polar Pca2₁ Hf₀.₅Zr₀.₅O₂ containing Yb on 6.25% of cation sites together with compensating O-site vacancies on 1.56% of O sites (zero stress, one Hf₁₅Zr₁₅Yb₂O₆₃ special quasirandom structure (SQS)) was studied in PBEsol (remark: not checked against measurements), where its mean optical permittivity equals 5.24.
La-doped tetragonal (P42/nmc) Hf₀.₅Zr₀.₅O₂ with La on 6.25% of cation sites and compensating vacancies on 1.56% of O sites (epitaxially strained to the (001) plane of the polar phase at -2% biaxial strain, in its own lowest-energy orientation, single Hf₁₅Zr₁₅La₂O₆₃ SQS) was studied in LDA (remark: not checked against measurements), where its mean optical permittivity equals 5.38.
Within r²SCAN, polar orthorhombic (Pca21) Hf0.5Zr0.5O2 with Co on 6.25% of the cation sites and compensating vacancies on 3.12% of the O sites (stress-free, one quasi-random Hf15Zr15Co2O62 cell) (remark: not checked against measurements) is found to have a mean optical permittivity of 4.84.
Al-doped tetragonal (P42/nmc) ZrO₂ with Al on 6.25% of cation sites and compensating vacancies on 1.56% of O sites (epitaxially strained to the (001) plane of the polar phase at -2% biaxial strain, in its own lowest-energy orientation, single Zr₃₀Al₂O₆₃ SQS) was studied in r²SCAN (remark: not checked against measurements), where its mean optical permittivity equals 4.96.
Hf₀.₂₅Zr₀.₇₅O₂ with the monoclinic P21/c structure, Y acceptors on 12.5% of the cation sublattice, O-site vacancies (3.12%) providing charge compensation (zero stress, one Zr₂₁Hf₇Y₄O₆₂ special quasirandom structure (SQS)) was studied in PBEsol (remark: not checked against measurements), where its mean optical permittivity equals 5.03.
Within r²SCAN, ZrO₂ in the tetragonal P42/nmc structure with Ga replacing 6.25% of the cations and F replacing 3.12% of the anions (zero stress, one Zr₃₀Ga₂O₆₂F₂ special quasirandom structure (SQS)) (remark: not checked against measurements) is found to have a mean optical permittivity of 4.89.
tetragonal (P42/nmc) ZrO2 with La on 6.25% of the cation sites and compensating vacancies on 1.56% of the O sites (clamped to the polar phase's (001) plane at 0% biaxial strain, in its own lowest orientation, one quasi-random Zr30La2O63 cell) was studied in r2SCAN+rVV10 (remark: not checked against measurements), where its mean optical permittivity equals 5.02.
Sc-doped tetragonal (P42/nmc) ZrO₂ with Sc on 6.25% of cation sites and compensating vacancies on 1.56% of O sites (epitaxially strained to the (111) plane of the polar phase at +2% biaxial strain, in its own lowest-energy orientation, single Zr₃₀Sc₂O₆₃ SQS) was studied in r²SCAN (remark: not checked against measurements; the tetragonal cell is distorted, and is tetragonal only on average), where its mean optical permittivity equals 4.95.
polar orthorhombic (Pca21) ZrO2 with Fe on 6.25% of the cation sites and compensating vacancies on 1.56% of the O sites (stress-free, one quasi-random Zr30Fe2O63 cell) was studied in PBEsol (remark: not checked against measurements), where its mean optical permittivity equals 5.68.
Hf₀.₅Zr₀.₅O₂ with the monoclinic P21/c structure, Mn acceptors on 6.25% of the cation sublattice, O-site vacancies (3.12%) providing charge compensation (zero stress, one Hf₁₅Zr₁₅Mn₂O₆₂ special quasirandom structure (SQS)) was studied in PBEsol (remark: not checked against measurements), where its mean optical permittivity equals 5.13.
tetragonal (P42/nmc) Hf0.5Zr0.5O2 with Gd on 6.25% of the cation sites and compensating vacancies on 1.56% of the O sites (clamped to the polar phase's (111) plane at -2% biaxial strain, in its own lowest orientation, one quasi-random Hf15Zr15Gd2O63 cell) was studied in r²SCAN (remark: not checked against measurements; the tetragonal cell is distorted, and is tetragonal only on average), where its mean optical permittivity equals 4.78.
polar Pca2₁ Hf₀.₅Zr₀.₅O₂ containing Nd on 18.8% of cation sites together with compensating O-site vacancies on 4.69% of O sites (zero stress, one Hf₁₃Zr₁₃Nd₆O₆₁ special quasirandom structure (SQS)) was studied in r²SCAN (remark: not checked against measurements; the polar phase is strongly distorted), where its mean optical permittivity equals 4.72.
Within HSE06, monoclinic P21/c HfO₂ co-doped with Al (3.12%) and Ta (3.12%) on the cation sublattice (zero stress, one Hf₃₀AlTaO₆₄ special quasirandom structure (SQS)) (remark: not checked against measurements) is found to have a mean optical permittivity of 4.27.
tetragonal (P42/nmc) ZrO₂ co-doped with Ga on 6.25% and Sc on 6.25% of the cation sites, with compensating vacancies on 3.12% of the O sites (zero stress, one Zr₂₈Ga₂Sc₂O₆₂ special quasirandom structure (SQS)) was studied in r2SCAN+rVV10 (remark: not checked against measurements), where its mean optical permittivity equals 5.01.
Within LDA, HfO₂ with the monoclinic P21/c structure, Co acceptors on 3.12% of the cation sublattice, O-site vacancies (1.56%) providing charge compensation (zero stress, one Hf₃₁CoO₆₃ special quasirandom structure (SQS)) (remark: not checked against measurements; the gap is narrow, which makes responses unsure) is found to have a mean optical permittivity of 5.02.
Within PBEsol, the P42/nmc tetragonal modification of Hf₀.₅Zr₀.₅O₂ (epitaxially strained to the (001) plane of the polar phase at -3% biaxial strain, in its own lowest-energy orientation, single Hf₁₆Zr₁₆O₆₄ SQS) (remark: not checked against measurements) is found to have a mean optical permittivity of 5.38.